{"compound": "TiAl", "space_group": "No. 123", "system": "L10 structure, in shear on (110) along [1-10], other stresses relaxed", "method": "RPBE", "true shear stress (at 1.4% shear strain) [GPa]": 0.58, "true shear stress (at 3.5% shear strain) [GPa]": 1.38, "true shear stress (at 7% shear strain) [GPa]": 2.59, "true shear stress (at 10.5% shear strain) [GPa]": 3.87, "true shear stress (at 14% shear strain) [GPa]": 5.09, "true shear stress (at 17.5% shear strain) [GPa]": 6.05}
{"compound": "BN", "space_group": "No. 194", "system": "layered hexagonal structure, in shear on (10-10) along [-12-10], other stresses relaxed", "method": "optB88-vdW", "true shear stress (at 1.4% shear strain) [GPa]": 4.78}
{"compound": "CuBe", "space_group": "No. 221", "system": "in shear on (112) along [-1-11], other stresses relaxed", "method": "RPBE", "true shear stress (at 1.4% shear strain) [GPa]": 0.50, "true shear stress (at 3.5% shear strain) [GPa]": 1.24, "true shear stress (at 7% shear strain) [GPa]": 2.20, "true shear stress (at 10.5% shear strain) [GPa]": 2.75, "true shear stress (at 12.2% shear strain) [GPa]": 2.85, "true shear stress (at 14% shear strain) [GPa]": 3.00}
{"compound": "NiGe", "space_group": "No. 62", "system": "MnP-type structure, axes b < a < c, in shear on (010) along [001], other stresses relaxed", "method": "RPBE", "true shear stress (at 11.4% shear strain) [GPa]": 4.55, "true shear stress (at 11.8% shear strain) [GPa]": 4.49, "true shear stress (at 12.2% shear strain) [GPa]": 4.33, "true shear stress (at 14% shear strain) [GPa]": 3.44}
{"compound": "Re", "space_group": "No. 194", "system": "in shear on (0001) along [1-100], other stresses relaxed", "method": "r2SCAN", "remark": "in r2SCAN the structure is unstable, or nearly so, even before it's strained", "true shear stress (at 8.4% shear strain) [GPa]": 10.5, "true shear stress (at 8.8% shear strain) [GPa]": 10.4, "true shear stress (at 9.2% shear strain) [GPa]": 10.0, "true shear stress (at 9.6% shear strain) [GPa]": 9.41, "true shear stress (at 10.5% shear strain) [GPa]": 8.54}
{"compound": "Cu", "space_group": "No. 225", "system": "in shear on (111) along [1-10], other stresses relaxed", "method": "r2SCAN", "true shear stress (at 1.4% shear strain) [GPa]": 0.52, "true shear stress (at 3.5% shear strain) [GPa]": 1.26, "true shear stress (at 7% shear strain) [GPa]": 2.24, "true shear stress (at 10.5% shear strain) [GPa]": 2.76, "true shear stress (at 12.2% shear strain) [GPa]": 2.82, "true shear stress (at 14% shear strain) [GPa]": 2.77}
{"compound": "Al3Sc", "space_group": "No. 221", "system": "L12 structure, under a constant hydrostatic pressure of 4 GPa, in shear on (111) along [11-2], other stresses relaxed, stress and strain counted from the hydrostatic state", "method": "RPBE", "true shear stress (at 1.4% shear strain) [GPa]": 1.11, "true shear stress (at 3.5% shear strain) [GPa]": 2.67, "true shear stress (at 7% shear strain) [GPa]": 4.79, "true shear stress (at 10.5% shear strain) [GPa]": 6.09, "true shear stress (at 14% shear strain) [GPa]": 6.40, "true shear stress (at 17.5% shear strain) [GPa]": 6.75}
{"compound": "Ge", "space_group": "No. 227", "system": "ordered alloy formed by replacing 1 out of every 16 Ge atoms with As, neutral Ge15As cell of symmetry F-43m, in shear on (111) along [11-2], other stresses relaxed", "method": "r2SCAN", "true shear stress (at 1.4% shear strain) [GPa]": 0.38, "true shear stress (at 3.5% shear strain) [GPa]": 0.88, "true shear stress (at 7% shear strain) [GPa]": 1.65, "true shear stress (at 10.5% shear strain) [GPa]": 2.44, "true shear stress (at 14% shear strain) [GPa]": 3.21, "true shear stress (at 17.5% shear strain) [GPa]": 3.96}
{"compound": "AuSn", "space_group": "P63/mmc", "system": "NiAs-type structure, in shear on (0001) along [1-100], other stresses relaxed", "method": "r2SCAN", "true shear stress (at 14% shear strain) [GPa]": 2.65, "true shear stress (at 17.5% shear strain) [GPa]": 2.10}
{"compound": "RuSi", "space_group": "No. 221", "system": "under a constant hydrostatic pressure of 8 GPa, in shear on (110) along [001], other stresses relaxed, stress and strain counted from the hydrostatic state", "method": "RPBE", "remark": "past the first instability in r2SCAN", "true shear stress (at 35% shear strain) [GPa]": 17.2, "true shear stress (at 38.5% shear strain) [GPa]": 17.0, "true shear stress (at 42% shear strain) [GPa]": 16.7}
{"compound": "BaF2", "space_group": "Fm-3m", "system": "fluorite-type structure, in shear on (111) along [11-2], other stresses relaxed", "method": "r2SCAN", "true shear stress (at 21% shear strain) [GPa]": 5.40, "true shear stress (at 24.5% shear strain) [GPa]": 6.35}
{"compound": "Cu3Sn", "space_group": "No. 59", "system": "D0a structure, axes b < c < a, in shear on (001) along [010], other stresses relaxed", "method": "r2SCAN", "true shear stress (at 14% shear strain) [GPa]": 5.43, "true shear stress (at 17.5% shear strain) [GPa]": -0.63}
{"compound": "Ti5Si3", "space_group": "No. 193", "system": "Mn5Si3-type structure, in shear on (01-10) along [2-1-10], other stresses relaxed", "method": "PBEsol", "true shear stress (at 21% shear strain) [GPa]": 18.3, "true shear stress (at 24.5% shear strain) [GPa]": 20.4, "true shear stress (at 28% shear strain) [GPa]": 21.6, "true shear stress (at 28.9% shear strain) [GPa]": 21.6, "true shear stress (at 29.3% shear strain) [GPa]": 21.6, "true shear stress (at 29.8% shear strain) [GPa]": 21.4}
{"compound": "Hf", "space_group": "No. 194", "system": "in shear on (0001) along [1-100], other stresses relaxed", "method": "r2SCAN", "true shear stress (at 15.4% shear strain) [GPa]": 6.56, "true shear stress (at 17.5% shear strain) [GPa]": 6.33, "true shear stress (at 21% shear strain) [GPa]": -0.72}
{"compound": "GaAs", "space_group": "F-43m", "system": "ordered alloy with Mn on 1 of 8 Ga sites, neutral Ga7MnAs8 cell of symmetry F-43m, in shear on (111) along [11-2], other stresses relaxed", "method": "r2SCAN", "true shear stress (at 21% shear strain) [GPa]": 4.42, "true shear stress (at 24.5% shear strain) [GPa]": 4.84, "true shear stress (at 28% shear strain) [GPa]": 5.19, "true shear stress (at 31.5% shear strain) [GPa]": 5.42, "true shear stress (at 33.3% shear strain) [GPa]": 5.44, "true shear stress (at 35% shear strain) [GPa]": 5.43}
{"compound": "TaAl3", "space_group": "I4/mmm", "system": "D022 structure, in shear on (001) along [010], other stresses relaxed", "method": "r2SCAN", "true shear stress (at 21% shear strain) [GPa]": 18.1}
{"compound": "NbN", "space_group": "No. 225", "system": "in shear on (111) along [-1-12], other stresses relaxed", "method": "RPBE", "remark": "in r2SCAN the structure is unstable, or nearly so, even before it's strained", "true shear stress (at 21% shear strain) [GPa]": 19.9, "true shear stress (at 24.5% shear strain) [GPa]": 21.2, "true shear stress (at 28% shear strain) [GPa]": 21.4, "true shear stress (at 31.5% shear strain) [GPa]": 20.9}
{"compound": "NaCl", "space_group": "No. 225", "system": "in shear on (111) along [11-2], other stresses relaxed", "method": "RPBE", "remark": "past the first instability in r2SCAN", "true shear stress (at 36.8% shear strain) [GPa]": 2.96, "true shear stress (at 38.5% shear strain) [GPa]": 2.95, "true shear stress (at 42% shear strain) [GPa]": 2.91, "true shear stress (at 45.5% shear strain) [GPa]": 2.83}
{"compound": "HfO2", "space_group": "Pca21", "system": "polar orthorhombic structure, axes b < c < a, in shear on (001) along [010], other stresses relaxed", "method": "RPBE", "true shear stress (at 10.5% shear strain) [GPa]": 7.27}
{"compound": "Fe", "space_group": "No. 229", "system": "in shear on (123) along [11-1], other stresses relaxed", "method": "RPBE", "remark": "functionals differ widely for this metal", "true shear stress (at 1.4% shear strain) [GPa]": 0.93, "true shear stress (at 3.5% shear strain) [GPa]": 2.30, "true shear stress (at 7% shear strain) [GPa]": 4.28, "true shear stress (at 10.5% shear strain) [GPa]": 6.00, "true shear stress (at 14% shear strain) [GPa]": 7.52, "true shear stress (at 17.5% shear strain) [GPa]": 8.46}
{"compound": "CuI", "space_group": "No. 216", "system": "in shear on (111) along [1-10], other stresses relaxed", "method": "RPBE", "true shear stress (at 21% shear strain) [GPa]": 1.86, "true shear stress (at 24.5% shear strain) [GPa]": 2.06, "true shear stress (at 28% shear strain) [GPa]": 2.19, "true shear stress (at 29.8% shear strain) [GPa]": 2.24, "true shear stress (at 30.6% shear strain) [GPa]": 2.22}
{"compound": "TiO2", "space_group": "No. 141", "system": "anatase structure, in shear on (010) along [100], other stresses relaxed", "method": "PBEsol", "remark": "past the first instability in r2SCAN", "true shear stress (at 38.5% shear strain) [GPa]": 19.8, "true shear stress (at 42% shear strain) [GPa]": 19.9, "true shear stress (at 45.5% shear strain) [GPa]": 19.1}
{"compound": "HfSi2", "space_group": "No. 63", "system": "C49 structure, axes c < a < b, in shear on (010) along [001], other stresses relaxed", "method": "RPBE", "true shear stress (at 1.4% shear strain) [GPa]": 1.37, "true shear stress (at 3.5% shear strain) [GPa]": 3.44, "true shear stress (at 7% shear strain) [GPa]": 6.83, "true shear stress (at 10.5% shear strain) [GPa]": 9.94, "true shear stress (at 14% shear strain) [GPa]": 12.3, "true shear stress (at 17.5% shear strain) [GPa]": 13.4}
{"compound": "GaSb", "space_group": "F-43m", "system": "in shear on (001) along [110], other stresses relaxed", "method": "RPBE", "true shear stress (at 21% shear strain) [GPa]": 5.62, "true shear stress (at 24.5% shear strain) [GPa]": 6.01, "true shear stress (at 28% shear strain) [GPa]": 6.24, "true shear stress (at 31.5% shear strain) [GPa]": 6.11}